Calculated properties

1T-VS2 (space group P-3m1), Pb substituting for V, 1 in 9 | PBEsol+DMFT | highest long-lived on-site d-electron moment in the paramagnetic (PM) phase 0.657 μB | largest unscreened (instantaneous) d-shell local moment 1.932 μB
tetragonal MgTaRh2(110) surface (space group P4/mmm, no. 123), thickness t = 6.4 Å | r²SCAN | E_vac − EF 4.48 eV
triclinic CuZn2P2O8(001) surface (space group P-1, no. 2), thickness t = 6.1 Å | r²SCAN | largest single-site spin moment (m_max) 0.684 μB
orthorhombic Co2Te2ClBr (space group Pmm2, no. 25), neutral missing Te atom (v_Te) (site 2 of 2), supercell size: 24 atoms | BEEF-vdW | spin polarisation in the vicinity of the Fermi level -40.79 % | total spin magnetic moment of the cell 6.398 μB | largest single-site spin moment (m_max) 1.758 μB
orthorhombic NbNi2 (space group Cmcm, no. 63) | PBEsol (remark: without LO-TO splitting) | highest phonon wavenumber at q = 0 (without LO–TO splitting) 246 1/cm
tetragonal ordered Ta0.5Nb2.5W(100) surface (space group I4/mmm, no. 139), thickness t = 11.4 Å | PET-MAD-S 1.6 (machine-learned potential) | E_surf 2.51 J m-2
orthorhombic ZrSnSe4 (space group Imm2, no. 44), two-dimensional crystal, 2-layer slab | rVV10 | mean density of states in a window of roughly ±0.2 eV centred on EF 0.188 states/eV per atom
cubic MoO2 (space group Fm-3m, no. 225) | r²SCAN | E_f -1.98 eV/atom [observed: MoO2 (P21/c): formation enthalpy = -143 kcal/mol (298 K)]
tetragonal scheelite BiVO4, Cr atom occupying a vanadium lattice site (Cr_V), 1-in-4 replacement | HSE06 (remark: doubtful: the cell isn't fully relaxed) | substitutional energy 3.24 eV
MgNi4As2 (space group P42/mnm) | SevenNet-l3i5 (machine-learned potential) | compression modulus 130 GPa
tetragonal MnCoFe2Pd6Ni6 (space group I4mm, no. 107) | LDA | mean density of states in a window of roughly ±0.4 eV centred on EF 1.080 states/eV per atom | spin polarisation in the vicinity of the Fermi level -53.99 % | largest single-site spin moment (m_max) 3.502 μB
orthorhombic CuGeO3 (space group Pmma), N substituting for O (3-fold site), 1 in 18 | N12 (remark: not the ground state) | total spin magnetic moment of the cell 4.989 μB | largest single-site spin moment (m_max) 0.588 μB
Mg2ZnO3 (space group P42/mmc), Li substituting for Zn, 1 in 4 | DD-r²SCANH | theoretical max. energy gap near EF 4.037 eV | theoretical ε(lowest unoccupied) − ε(highest occupied) 0.000 eV | total spin magnetic moment of the cell 1 μB | largest single-site spin moment (m_max) 0.175 μB
trigonal TaPtSSe3 (space group P3m1, no. 156), Cl atom occupying a Se lattice site (Cl_Se) (site 3 of 3), 1-in-12 replacement | r²SCAN+D3(BJ) | substitutional energy 0.28 eV
BaYPt2P2 (space group P-3m1), (11-20) surface, 6.2 Å film | PBEsol | mean density of states in a window of roughly ±0.2 eV centred on EF 0.793 states/eV per atom
rhombohedral Zr2RuZn3 (space group R-3m, no. 166), neutral antisite Zr on the Ru sublattice (Zr_Ru), 24-site supercell, all Δμ = 0 relative to the elemental phases | r²SCAN+SOC | energy of formation 1.13 eV
Ba3Pd3Cu, (001) film, about 15 Å thick (on the ordered crystal's own axes), with Zn for the outermost Pd | PBEsol | E_vac − EF 2.66 eV
orthorhombic Mg3ZnSeS2Te (space group Pmm2, no. 25) | r²SCAN | harmonic mean of the directional hole effective masses 0.641 m0 | ΔE_mix vs. Pmm2 Mg3ZnSe3Te and Pmm2 Mg3ZnS3Te 9.670 meV/atom
orthorhombic YIrGa(001) surface (space group Pnma, no. 62), thickness t = 15.4 Å | LDA | mean density of states in a window of roughly ±0.2 eV centred on EF 0.655 states/eV per atom
tetragonal Ti2W (space group I4/mmm, no. 139) | r²SCAN+SOC | average volume per atom 16.5 Å³/atom
rhombohedral Pb2O3 (space group R-3, no. 148) | PBEsol | theoretical VBM–CBM gap 1.15 eV
tetragonal AlIn2GaN4 (space group I-4, no. 82) | GFN1-xTB (tight binding) | shear modulus (VRH average) 38.62 GPa | Young's modulus (Voigt–Reuss–Hill average) 100.9 GPa | Poisson's ratio νH in the Hill approximation 0.307 | empirically estimated Vickers hardness 5.832 GPa | longitudinal sound speed in the polycrystalline material 5.058 km/s | isotropic aggregate VS 2.671 km/s
hexagonal ordered InTe0.5Se0.5 (space group P6_3mc, no. 186), two-dimensional crystal, number of layers: 1 | evGW0@r²SCAN | theoretical minimum direct energy gap 2.734 eV
Sb6SeTe8 (space group C2/m), sheet, 2 layers | rev-vdW-DF2 | electron affinity χ 4.48 eV